Computed values

[r²SCAN+rVV10] Ru(0001) with a quarter monolayer of atomic oxygen adsorbed at hcp hollows in a (2×2) arrangement, F atom (bonded to C) of intact adsorbed CF2, coverage 0.99 × 10¹⁴ cm⁻² (remark: at best metastable, as a reacted form is lower): d(F–C) = 1.33 Å, z − z(top heavy atom of the adsorbate-free surface) = 1.6 Å